r2SCAN meta-GGA gives Zn₂ScBa [P4/mmm, #123] a colour CIELAB (L*) of 80, a colour CIELAB (a*) of -6, a colour CIELAB (b*) of 6 and a colour CIELAB (C*) of 9.
r2SCAN meta-GGA gives ordered VW₀.₈Mo₀.₂ [P4/mmm, #123] a states at Fermi level with spin-orbit coupling of 0.79 per eV per atom.
r²SCAN+U predicts that FePbF₅ [C2/c, #15] has an electron mass (along b) of 13 m_e.
r²SCAN+U gives SrLaMnNbO6 [Pc] a distance to the next valence band of its spin of 0.00 eV.
HSE06 hybrid DFT predicts that MgCu₃K₂F₁₂ [R3̄m, #166] has a calculated gap of one spin of 2.23 eV.
r²SCAN shifted to the HSE06 gap predicts that ScHSe [P6̄m2, #187] has a calculated onset above band gap of 0.01 eV, an onset of direct absorption at 10 per μm of 2.61 eV, a direct absorption at 589 nm of 7.3 per μm and an efficiency of an ideal solar cell 0.5 μm thick by direct absorption of 31.6 %.
r²SCAN+U predicts that FeZr3F15 [R-3c] has a mean Bader charge (Fe) of 2.19 e, a mean Bader charge (Zr) of 2.95 e and a mean Bader charge (F) of -0.74 e.
r²SCAN+rVV10 gives C₁₂H₁₆K₂MgN₁₂O₁₆ [C2/m, #12] a mean Bader basin volume (K) of 19.7 Å³, a mean Bader basin volume (Mg) of 4.9 Å³, a mean Bader basin volume (C) of 3.8 Å³, a mean Bader basin volume (O) of 16.9 Å³, a mean Bader basin volume (N) of 12.6 Å³ and a mean Bader basin volume (H) of 1.9 Å³.
r²SCAN+rVV10 predicts that C₁₀H₆N₂S₂ [C2/c, #15] has a bulk over shear modulus of 2.28, a longitudinal sound speed of 3.64 km/s, a transverse sound speed of 1.92 km/s, a mean sound speed of 2.14 km/s, a Debye temperature of 289 K and a minimum lattice thermal conductivity of 0.85 W/(m K).
r2SCAN meta-GGA gives Be₂NpSi₂ [P4/nmm, #129] a states at the Fermi level per eV per atom of its element (Np 6d) of 0.29, a states at the Fermi level per eV per atom of its element (Np 5f) of 0.77 and a states at the Fermi level per eV per atom of its element (Si 3p) of 0.11.
r2SCAN meta-GGA predicts that AlCoSi [P2₁/m, #11] has a mean interband ε2 from 800 to 2500 nm of 22.
r2SCAN meta-GGA gives Cu12Au3Ga [P4/mmm] a formation energy of -0.05 eV/atom.
r2SCAN meta-GGA gives Ni₄As₃SeS₄ [R3, #146] a formation energy of -0.35 eV/atom.
r2SCAN meta-GGA gives Li3Ca2RuO6 [C2/m] an electrons per atom (filled shells, Ru 4d) of 5.6, a band centre from the valence band top (filled shells, Ru 4d) of -4.02 eV, an electrons per atom (filled shells, O 2p) of 5.2 and a band centre from the valence band top (filled shells, O 2p) of -2.35 eV.
r2SCAN meta-GGA predicts that HfN [P63/mmc] has a resistivity times mean free path along worst axis of 28.7 ×10⁻¹⁶ Ω m².
r²SCAN+rVV10 gives SnLa₄AsTe₂ [P2/m, #10] an interband ε2 (0.5 eV) of 1.5, an interband ε2 (0.75 eV) of 1.7, an interband ε2 (1 eV) of 3.9, an interband ε2 (1.25 eV) of 7.6, an interband ε2 (1.5 eV) of 8.1 and an interband ε2 (2 eV) of 6.5.
r²SCAN+rVV10 shifted to the HSE06 gap gives ScAgP₂Se₆ [P3̄1c, #163] a refractive index at long wavelengths of 2.75, an electronic permittivity of 7.56, a refractive index at 589 nm of 3.07, a birefringence at long wavelengths of 0.355, a birefringence at 589 nm of 0.490 and an onset of direct absorption at 1 per μm of 2.49 eV.
r²SCAN+rVV10 shifted to the HSE06 gap predicts that ZrTeS₄ [P2/m, #10] has a refractive index at long wavelengths of 3.45, an electronic permittivity of 11.9, a refractive index at 589 nm of 4.62, a birefringence at long wavelengths of 1.028, a birefringence at 589 nm of 2.027 and an onset of direct absorption at 1 per μm of 1.65 eV.
r2SCAN meta-GGA predicts that Tm₂Te₄SO₁₄ [P1̄, #2] has a distance to the next valence band of 0.01 eV.
r2SCAN meta-GGA gives Zn₃Cu₂Sr₄ [C2/m, #12] an electrons per atom (filled shells, Cu 3d) of 9.9, a band centre from the Fermi level (filled shells, Cu 3d) of -3.10 eV, an electrons per atom (filled shells, Zn 3d) of 10 and a band centre from the Fermi level (filled shells, Zn 3d) of -7.27 eV.
r2SCAN meta-GGA gives epsilon-TaN [P6̄2m, #189] a field gradient Vzz (N) of -1.39 ×10²¹ V/m², a field gradient's asymmetry (N) of 0.35, a quadrupole coupling size (N) of 0.688 MHz and a highest NQR line (N) of 0.576 MHz.
r²SCAN+rVV10 predicts that Y2SnTe4 [C2/m] has a gap slope with pressure of -68.6 meV/GPa, a calculated gap slope with log volume of 2.41 eV, a calculated least direct gap slope with log volume of 2.82 eV and a hydrostatic bulk modulus of 35.1 GPa.
r2SCAN meta-GGA gives V2Ni8Ge [C2/m] a formation energy of -0.17 eV/atom.
HSE06 hybrid DFT predicts that Sm₂BaO₄ [Pnma, #62] (remark: 4f levels left out) has a calculated least direct gap of 4.62 eV.